First-principles data

Task: estimate the derived from our DFT code (r²SCAN) and from the RPA on formation and cohesion (on r²SCAN's orbitals) result for NaCl-type magnesium selenide.
Answer: excess of the RPA's formation energy over the functional's -0.07 eV per atom

Task: estimate the derived from ABINIT (r²SCAN) and from the RPA on formation and cohesion (on r²SCAN's orbitals) result for indium monobismuthide (P4₂/mnm).
Answer: excess of the RPA's formation energy over the functional's 0.10 eV per atom

Task: estimate the derived from our DFT code (r²SCAN) and from the RPA on formation and cohesion (on r²SCAN's orbitals) result for marcasite iron ditelluride (Pnnm).
Answer: excess of the RPA's formation energy over the functional's -0.17 eV per atom

Task: estimate the derived from our DFT code (r²SCAN) and from the RPA on formation and cohesion (on r²SCAN's orbitals) result for Al2Se3 (R-3c).
Answer: excess of the RPA's formation energy over the functional's -0.09 eV per atom

Task: estimate the derived from ABINIT (r²SCAN) and from the RPA on formation and cohesion (on r²SCAN's orbitals) result for IrIn₂ (Fm-3m).
Answer: excess of the RPA's formation energy over the functional's 0.07 eV per atom

Task: estimate the derived from our DFT code (r²SCAN) and from the RPA on formation and cohesion (on r²SCAN's orbitals) result for L12 HfPt₃ (Pm-3m).
Answer: excess of the RPA's formation energy over the functional's 0.02 eV per atom

Task: estimate the derived from our DFT code (r²SCAN) and from the RPA on formation and cohesion (on r²SCAN's orbitals) result for Ce₃HfO₈ (Pm-3m).
Answer: excess of the RPA's formation energy over the functional's 0.03 eV per atom

Task: estimate the derived from our DFT code (r²SCAN) and from the RPA on formation and cohesion (on r²SCAN's orbitals) result for La₄As₃ (I-43d).
Answer: excess of the RPA's formation energy over the functional's 0.14 eV per atom

Task: estimate the derived from our DFT code (r²SCAN) and from the RPA on formation and cohesion (on r²SCAN's orbitals) result for LiAl₅S₈ (F-43m).
Answer: excess of the RPA's formation energy over the functional's -0.10 eV per atom